First-principles data

| crystal | symmetry | case | theory | remark | result |
|---|---|---|---|---|---|
| AlGa5N6 | Cm | +1.6% biaxial strain parallel to (001), zero out-of-plane strain | DFT-PBEsol | - | average nearest-neighbor distance 1.946 Å; shortest bond length from Al to its first coordination sphere 1.918 Å; d_max from Al to its first coordination shell 1.927 Å |
| ordered TiNiGe0.5Si0.5 | P21/m | - | DFT-PBEsol | - | average volume per atom 13 Å^3/atom |
| ordered Ta1.5Nb0.5O5 | Amm2 | -3.6% biaxial strain parallel to (001), zero out-of-plane strain | DFT-PBEsol | - | E(ε) − E(0) 28.67 meV/atom; half-trace of the in-plane stress tensor (compression negative) -7.503 GPa |
| CsS2O6 | R-3m | - | r²SCAN+D4 | - | Debye temperature (elastic) 649.5 K |
| Ag2Li | P2/m | [010] axis strained uniaxially by +0.5% | SevenNet-l3i5 (machine-learned potential) | - | E(ε) − E(0) 0.050 meV/atom; axial stress under uniaxial loading (tensile positive) 0.185 GPa |
| rock-salt SnP | Fm-3m | - | DFT-PBEsol | doubtful: it includes the strain energy of another functional's geometry | total energy with respect to the I4mm structure -13.87 meV/atom |
| Ni3PdGeSi | Pmma | pressurized to 4.5 GPa | DFT-PBE | - | d_max from Pd to its first coordination shell 2.786 Å; dilatation ΔV/V -2.460 % |
| alpha-cesium lead iodide | Pm-3m | - | DFT (LDA) | - | calculated band gap 1.3 eV |